Formula  Space group  Functional  Result
Ag<sub>15</sub>In<sub>4</sub>Al  P4/mmm  r2SCAN meta-GGA  unscreened Drude ħω_p 7.95 eV; smallest eigenvalue of the unscreened plasma frequency tensor 7.73 eV; −Re(ε)/Im(ε) at a wavelength of 633 nm 2.5; solar absorptance α<sub>s</sub> (opaque) 16 %; daylight transmittance of a 10 nm film 36 %; width of the hyperbolic region 0.00 eV
Nb<sub>3</sub>Zn<sub>3</sub>N  Fd-3m  r2SCAN meta-GGA  unscreened Drude ħω_p 2.19 eV; lowest bulk plasmon energy 16.40 eV; solar absorptance α<sub>s</sub> (opaque) 45 %; daylight transmittance of a 10 nm film 22 %; mean imaginary part of the interband dielectric function from 800 to 2500 nm 37
CuAl2-type Ta<sub>2</sub>Ni  I4/mcm  r2SCAN meta-GGA  unscreened Drude ħω_p 3.94 eV; smallest eigenvalue of the unscreened plasma frequency tensor 3.73 eV; lowest bulk plasmon energy 9.02 eV; −Re(ε)/Im(ε) at a wavelength of 633 nm 0.08; solar absorptance α<sub>s</sub> (opaque) 39 %; daylight transmittance of a 10 nm film 19 %
Ti<sub>5</sub>Fe<sub>4</sub>Ga  P4/mmm  r2SCAN meta-GGA  unscreened Drude ħω_p 3.73 eV; smallest eigenvalue of the unscreened plasma frequency tensor 2.32 eV; lowest bulk plasmon energy 15.53 eV; solar absorptance α<sub>s</sub> (opaque) 44 %; daylight transmittance of a 10 nm film 23 %; width of the hyperbolic region 0.00 eV
LaAg<sub>4</sub>In<sub>2</sub>  I4/mmm  r2SCAN meta-GGA  unscreened Drude ħω_p 4.41 eV; smallest eigenvalue of the unscreened plasma frequency tensor 4.21 eV; lowest bulk plasmon energy 9.92 eV; −Re(ε)/Im(ε) at a wavelength of 633 nm 0.23; solar absorptance α<sub>s</sub> (opaque) 37 %; daylight transmittance of a 10 nm film 21 %
CuNiS<sub>2</sub>  Pmn2<sub>1</sub>  r2SCAN meta-GGA  unscreened Drude ħω_p 2.46 eV; smallest eigenvalue of the unscreened plasma frequency tensor 1.64 eV; lowest bulk plasmon energy 3.19 eV; energy width of the transparent range above the plasmon 0.00 eV; −Re(ε)/Im(ε) at a wavelength of 633 nm 0.41; solar absorptance α<sub>s</sub> (opaque) 45 %
Sc<sub>4</sub>ZrPt<sub>5</sub>  P4/mmm  r2SCAN meta-GGA  unscreened Drude ħω_p 6.41 eV; smallest eigenvalue of the unscreened plasma frequency tensor 5.58 eV; lowest bulk plasmon energy 2.68 eV; energy width of the transparent range above the plasmon 0.00 eV; −Re(ε)/Im(ε) at a wavelength of 633 nm 0.92; solar absorptance α<sub>s</sub> (opaque) 33 %
Ca<sub>2</sub>Ir<sub>3</sub>InGa<sub>4</sub>  P-4m2  r2SCAN meta-GGA  unscreened Drude ħω_p 4.22 eV; smallest eigenvalue of the unscreened plasma frequency tensor 2.82 eV; lowest bulk plasmon energy 14.24 eV; −Re(ε)/Im(ε) at a wavelength of 633 nm 0.50; solar absorptance α<sub>s</sub> (opaque) 35 %; daylight transmittance of a 10 nm film 28 %
BaMgZnSn<sub>2</sub>  I-4m2  r2SCAN meta-GGA  unscreened Drude ħω_p 2.27 eV; smallest eigenvalue of the unscreened plasma frequency tensor 2.00 eV; lowest bulk plasmon energy 11.45 eV; solar absorptance α<sub>s</sub> (opaque) 49 %; daylight transmittance of a 10 nm film 17 %; width of the hyperbolic region 0.00 eV
Ti<sub>4</sub>AuAlC<sub>2</sub>  P-6m2  r2SCAN meta-GGA  unscreened Drude ħω_p 3.25 eV; smallest eigenvalue of the unscreened plasma frequency tensor 2.43 eV; lowest bulk plasmon energy 13.50 eV; solar absorptance α<sub>s</sub> (opaque) 46 %; daylight transmittance of a 10 nm film 27 %; width of the hyperbolic region 0.00 eV
YScRh<sub>2</sub>  P4/mmm  r2SCAN meta-GGA  unscreened Drude ħω_p 4.67 eV; lowest bulk plasmon energy 11.42 eV; −Re(ε)/Im(ε) at a wavelength of 633 nm 0.49; solar absorptance α<sub>s</sub> (opaque) 41 %; daylight transmittance of a 10 nm film 47 %; width of the hyperbolic region 0.00 eV
Zr<sub>2</sub>TcTl  P4/mmm  r2SCAN meta-GGA  unscreened Drude ħω_p 3.00 eV; lowest bulk plasmon energy 12.60 eV; solar absorptance α<sub>s</sub> (opaque) 43 %; daylight transmittance of a 10 nm film 14 %; width of the hyperbolic region 0.00 eV; mean imaginary part of the interband dielectric function from 800 to 2500 nm 32
NbMoCo  Fddd  r2SCAN meta-GGA  unscreened Drude ħω_p 2.74 eV; smallest eigenvalue of the unscreened plasma frequency tensor 2.15 eV; lowest bulk plasmon energy 10.08 eV; solar absorptance α<sub>s</sub> (opaque) 35 %; daylight transmittance of a 10 nm film 12 %; width of the hyperbolic region 0.00 eV
LaY<sub>2</sub>Mg<sub>3</sub>Ir<sub>3</sub>  Amm2  r2SCAN meta-GGA  unscreened Drude ħω_p 2.91 eV; smallest eigenvalue of the unscreened plasma frequency tensor 2.73 eV; lowest bulk plasmon energy 12.07 eV; −Re(ε)/Im(ε) at a wavelength of 633 nm 0.05; solar absorptance α<sub>s</sub> (opaque) 41 %; daylight transmittance of a 10 nm film 21 %
LaScZn2Al2  P-3m1  r2SCAN meta-GGA  unscreened Drude ħω_p 3.85 eV; smallest eigenvalue of the unscreened plasma frequency tensor 2.39 eV; lowest bulk plasmon energy 13.09 eV; solar absorptance α<sub>s</sub> (opaque) 46 %; daylight transmittance of a 10 nm film 26 %; width of the hyperbolic region 0.00 eV
Ba<sub>4</sub>InNb<sub>3</sub>O<sub>12</sub>  Im-3m  r2SCAN meta-GGA  unscreened Drude ħω_p 1.68 eV; lowest bulk plasmon energy 0.60 eV; energy width of the transparent range above the plasmon 0.14 eV; solar absorptance α<sub>s</sub> (opaque) 82 %; daylight transmittance of a 10 nm film 96 %; mean imaginary part of the interband dielectric function from 800 to 2500 nm 4.2
HoMn12  I-4m2  r2SCAN meta-GGA  unscreened Drude ħω_p 1.24 eV; smallest eigenvalue of the unscreened plasma frequency tensor 0.86 eV; lowest bulk plasmon energy 13.35 eV; solar absorptance α<sub>s</sub> (opaque) 47 %; daylight transmittance of a 10 nm film 28 %; width of the hyperbolic region 0.00 eV
Ti<sub>10</sub>Ga<sub>3</sub>As<sub>3</sub>  P-62m  r2SCAN meta-GGA  unscreened Drude ħω_p 2.25 eV; smallest eigenvalue of the unscreened plasma frequency tensor 1.90 eV; lowest bulk plasmon energy 18.26 eV; solar absorptance α<sub>s</sub> (opaque) 45 %; daylight transmittance of a 10 nm film 23 %; width of the hyperbolic region 0.00 eV
Ni3PtSi4  Pmm2  r2SCAN meta-GGA  unscreened Drude ħω_p 4.57 eV; smallest eigenvalue of the unscreened plasma frequency tensor 3.97 eV; lowest bulk plasmon energy 21.85 eV; solar absorptance α<sub>s</sub> (opaque) 46 %; daylight transmittance of a 10 nm film 22 %; width of the hyperbolic region 0.00 eV
ZrRh<sub>2</sub>Al<sub>5</sub>  I4/mmm  r2SCAN meta-GGA  unscreened Drude ħω_p 3.53 eV; smallest eigenvalue of the unscreened plasma frequency tensor 2.55 eV; lowest bulk plasmon energy 17.75 eV; solar absorptance α<sub>s</sub> (opaque) 47 %; daylight transmittance of a 10 nm film 23 %; width of the hyperbolic region 0.00 eV
Mg5Rh4Pt  P4/mmm  r2SCAN meta-GGA  unscreened Drude ħω_p 6.13 eV; smallest eigenvalue of the unscreened plasma frequency tensor 5.05 eV; lowest bulk plasmon energy 15.37 eV; −Re(ε)/Im(ε) at a wavelength of 633 nm 0.59; solar absorptance α<sub>s</sub> (opaque) 30 %; daylight transmittance of a 10 nm film 33 %
WN  Cm  r2SCAN meta-GGA  unscreened Drude ħω_p 2.35 eV; smallest eigenvalue of the unscreened plasma frequency tensor 1.72 eV; lowest bulk plasmon energy 17.79 eV; solar absorptance α<sub>s</sub> (opaque) 56 %; daylight transmittance of a 10 nm film 28 %; width of the hyperbolic region 0.00 eV
CuAgAl<sub>2</sub>  P4/mmm  r2SCAN meta-GGA  unscreened Drude ħω_p 7.82 eV; lowest bulk plasmon energy 15.58 eV; −Re(ε)/Im(ε) at a wavelength of 633 nm 1.2; solar absorptance α<sub>s</sub> (opaque) 21 %; daylight transmittance of a 10 nm film 23 %; width of the hyperbolic region 0.00 eV
CrIr2Pd  R-3m  r2SCAN meta-GGA  unscreened Drude ħω_p 5.89 eV; smallest eigenvalue of the unscreened plasma frequency tensor 3.20 eV; −Re(ε)/Im(ε) at a wavelength of 633 nm 0.45; solar absorptance α<sub>s</sub> (opaque) 27 %; daylight transmittance of a 10 nm film 12 %; width of the hyperbolic region 0.00 eV
Hf<sub>4</sub>CoCu  P4/mmm  r2SCAN meta-GGA  unscreened Drude ħω_p 3.73 eV; smallest eigenvalue of the unscreened plasma frequency tensor 2.94 eV; lowest bulk plasmon energy 16.55 eV; solar absorptance α<sub>s</sub> (opaque) 43 %; daylight transmittance of a 10 nm film 22 %; width of the hyperbolic region 0.00 eV
LaAlBi2  P6/mmm  r2SCAN+rVV10  unscreened Drude ħω_p 3.03 eV; smallest eigenvalue of the unscreened plasma frequency tensor 2.04 eV; lowest bulk plasmon energy 13.39 eV; −Re(ε)/Im(ε) at a wavelength of 633 nm 0.07; solar absorptance α<sub>s</sub> (opaque) 42 %; daylight transmittance of a 10 nm film 27 %
Sc<sub>3</sub>Ag<sub>4</sub>Si<sub>4</sub>  Immm  r2SCAN meta-GGA  unscreened Drude ħω_p 3.55 eV; smallest eigenvalue of the unscreened plasma frequency tensor 2.83 eV; lowest bulk plasmon energy 13.90 eV; solar absorptance α<sub>s</sub> (opaque) 46 %; daylight transmittance of a 10 nm film 29 %; width of the hyperbolic region 0.00 eV
YScMgCo  P4mm  r2SCAN meta-GGA  unscreened Drude ħω_p 3.33 eV; smallest eigenvalue of the unscreened plasma frequency tensor 2.42 eV; lowest bulk plasmon energy 12.38 eV; solar absorptance α<sub>s</sub> (opaque) 45 %; daylight transmittance of a 10 nm film 26 %; width of the hyperbolic region 0.00 eV
Yb<sub>2</sub>Pb  P6<sub>3</sub>/mmc  r2SCAN meta-GGA  unscreened Drude ħω_p 1.71 eV; lowest bulk plasmon energy 11.94 eV; solar absorptance α<sub>s</sub> (opaque) 48 %; daylight transmittance of a 10 nm film 18 %; width of the hyperbolic region 0.00 eV; mean imaginary part of the interband dielectric function from 800 to 2500 nm 26
Hf<sub>2</sub>In  P6<sub>3</sub>/mmc  r2SCAN meta-GGA  unscreened Drude ħω_p 3.90 eV; smallest eigenvalue of the unscreened plasma frequency tensor 3.02 eV; lowest bulk plasmon energy 14.99 eV; solar absorptance α<sub>s</sub> (opaque) 47 %; daylight transmittance of a 10 nm film 24 %; width of the hyperbolic region 0.00 eV
Sc<sub>2</sub>MgPd<sub>4</sub>Al  P4/mmm  r2SCAN meta-GGA  unscreened Drude ħω_p 5.89 eV; smallest eigenvalue of the unscreened plasma frequency tensor 5.78 eV; lowest bulk plasmon energy 12.13 eV; −Re(ε)/Im(ε) at a wavelength of 633 nm 0.49; solar absorptance α<sub>s</sub> (opaque) 34 %; daylight transmittance of a 10 nm film 50 %
DyPd2Sn  Fm-3m  r2SCAN meta-GGA  unscreened Drude ħω_p 4.52 eV; lowest bulk plasmon energy 12.96 eV; −Re(ε)/Im(ε) at a wavelength of 633 nm 0.42; solar absorptance α<sub>s</sub> (opaque) 43 %; daylight transmittance of a 10 nm film 40 %; mean imaginary part of the interband dielectric function from 800 to 2500 nm 30